Computed values

Formula & Space group & expt. & Functional & K$_{0}$ [GPa] \\
\hline
rock salt zinc monosulfide & Fm$\bar{3}$m & bulk modulus 103.6 GPa (6-coordinate, high-pressure phase) & HSE06 hybrid DFT & 96 \\
rhombohedral AlCu$_{4}$Pt$_{2}$ & R3m & - & PET-OMat-S (machine-learned potential) & 156 \\